At the the study of adsorption in HSE06 (starting from r2SCAN's structures) level, the (001) surface of Sc4GeP2Se (P4/mmm, no. 123) shows a hybrid-DFT (HSE06) adsorption energy for *H of 0.05 eV.

According to the study of adsorption in HSE06 (starting from r2SCAN's structures), the (0001) surface of ilmenite-type ZnGeO3 (R-3, no. 148) (remark: at this coverage) has a hybrid-DFT (HSE06) adsorption energy for *H of 1.33 eV.

According to the study of adsorption in HSE06 (starting from r2SCAN's structures), the (10-14) surface of MgTi4VC4N2 (P-3m1, no. 164) has a hybrid-DFT (HSE06) adsorption energy for *H of -0.71 eV, a hybrid-DFT (HSE06) adsorption energy for *Cl of -0.61 eV and an E_ads(H) − E_ads(Cl) (HSE06) of -0.11 eV.

At the the study of adsorption in HSE06 (starting from r2SCAN's structures) level, the (10-10) surface of OsPd11Au4Sn16 (P-3m1, no. 164) shows a hybrid-DFT (HSE06) adsorption energy for *H of -0.70 eV, a hybrid-DFT (HSE06) adsorption energy for *S of -0.93 eV and an E_ads(H) − E_ads(S) (HSE06) of 0.23 eV.

According to the study of adsorption in HSE06 (starting from r2SCAN+rVV10's structures), the (100) surface of AgAlSiTe4 (I-4) (slab: large) (remark: at this coverage) has a hybrid-DFT (HSE06) adsorption energy for *H of -1.03 eV.

According to the study of adsorption in HSE06 (starting from r2SCAN's structures), the (10-14) surface of TiNbC2 (R-3m, no. 166) has a hybrid-DFT (HSE06) adsorption energy for *H of -0.01 eV.

According to the study of adsorption in HSE06 (starting from r2SCAN's structures), the (0001) surface of Ti6NbV7S26 (P-3, no. 147) (remark: on one of two sides that nearly tie) has a hybrid-DFT (HSE06) adsorption energy for *H of -0.74 eV.

At the the study of adsorption in HSE06 (starting from r2SCAN's structures) level, the (110) surface of Ni4CuGa3 (Im-3m, no. 229) shows a hybrid-DFT (HSE06) adsorption energy for *H of -0.66 eV, a CH3 adsorption energy (HSE06) of 0.75 eV and a difference in adsorption energy (H minus CH3) at the HSE06 level of -1.41 eV.

At the the study of adsorption in HSE06 (starting from r2SCAN's structures) level, the (001) surface of Hf17Ge18 (P21) shows a hybrid-DFT (HSE06) adsorption energy for *H of -0.56 eV, a hybrid-DFT (HSE06) adsorption energy for *N of -1.09 eV and an E_ads(H) − E_ads(N) (HSE06) of 0.52 eV.

According to the study of adsorption in HSE06 (starting from r2SCAN's structures), the (10-10) surface of Cu7Ge (P-6m2, no. 187) has a hybrid-DFT (HSE06) adsorption energy for *H of -0.21 eV, a hybrid-DFT (HSE06) adsorption energy for *S of -1.20 eV and an E_ads(H) − E_ads(S) (HSE06) of 0.99 eV.

At the the study of adsorption in HSE06 (starting from r2SCAN's structures) level, the (100) surface of PdPbSn (Cmce, no. 64) shows a hybrid-DFT (HSE06) adsorption energy for *H of 0.32 eV, a CO adsorption energy (HSE06) of -0.86 eV and a difference in adsorption energy (H minus CO) at the HSE06 level of 1.17 eV.

According to the study of adsorption in HSE06 (starting from r2SCAN's structures), the (0001) surface of Li2Mg3Mo5N10 (R3m, no. 160) (remark: on one of two sides that nearly tie) has a hybrid-DFT (HSE06) adsorption energy for *H of -1.70 eV, a hybrid-DFT (HSE06) adsorption energy for *Cl of -0.02 eV and an E_ads(H) − E_ads(Cl) (HSE06) of -1.69 eV.

At the the study of adsorption in HSE06 (starting from r2SCAN's structures) level, the (010) surface of Al4Nb3O14 (P-1) shows a hybrid-DFT (HSE06) adsorption energy for *H of -3.30 eV.

At the the study of adsorption in HSE06 (starting from r2SCAN's structures) level, the (01-12) surface of ScNi3Al2 (P-3m1) shows a hybrid-DFT (HSE06) adsorption energy for *H of -1.00 eV, a hybrid-DFT (HSE06) adsorption energy for *N of -1.80 eV and an E_ads(H) − E_ads(N) (HSE06) of 0.80 eV.

At the the study of adsorption in HSE06 (starting from r2SCAN+rVV10's structures) level, the (010) surface of VMnSn2Sb2 (F222, no. 22) shows a hybrid-DFT (HSE06) adsorption energy for *H of 0.02 eV.

According to the study of adsorption in HSE06 (starting from r2SCAN's structures), the (0001) surface of Pd4Pb (R-3m) (remark: on one of two sides that nearly tie) has a hybrid-DFT (HSE06) adsorption energy for *H of -0.84 eV and an E_ads(H) − E_ads(S) (HSE06) of 0.00 eV.

According to the study of adsorption in HSE06 (starting from r2SCAN's structures), the (010) surface of Zr3TaC4 (Cmmm, no. 65) has a hybrid-DFT (HSE06) adsorption energy for *H of -0.45 eV.

According to the study of adsorption in HSE06 (starting from r2SCAN's structures), the (010) surface of ZrGaSi (Cmcm, no. 63) has a hybrid-DFT (HSE06) adsorption energy for *H of 0.06 eV.

According to the study of adsorption in HSE06 (starting from r2SCAN's structures), the (001) surface of Zr6Ru4In3 (I4/mmm, no. 139) has a hybrid-DFT (HSE06) adsorption energy for *H of -0.09 eV.

According to the study of adsorption in HSE06 (starting from r2SCAN's structures), the (100) surface of NbV7F16 (Immm, no. 71) (slab: large) has a hybrid-DFT (HSE06) adsorption energy for *H of -0.32 eV.

At the the study of adsorption in HSE06 (starting from r2SCAN's structures) level, the (110) surface of Ni2Cu2Zn3Sn (I-42d) shows a hybrid-DFT (HSE06) adsorption energy for *H of -0.40 eV.

According to the study of adsorption in HSE06 (starting from r2SCAN's structures), the (001) surface of Zr32BC24N7 (P4/mmm, no. 123) has a hybrid-DFT (HSE06) adsorption energy for *H of -0.58 eV, a hybrid-DFT (HSE06) adsorption energy for *N of -0.95 eV and an E_ads(H) − E_ads(N) (HSE06) of 0.37 eV.

According to the study of adsorption in HSE06 (starting from r2SCAN's structures), the (010) surface of Sc2Hf3CN4 (Cmcm, no. 63) has a hybrid-DFT (HSE06) adsorption energy for *H of 0.18 eV.

At the the study of adsorption in HSE06 (starting from r2SCAN's structures) level, the (0001) surface of Ni3In2Sb (P3m1, no. 156) shows a hybrid-DFT (HSE06) adsorption energy for *H of -0.47 eV, a hybrid-DFT (HSE06) adsorption energy for *S of -0.76 eV and an E_ads(H) − E_ads(S) (HSE06) of 0.29 eV.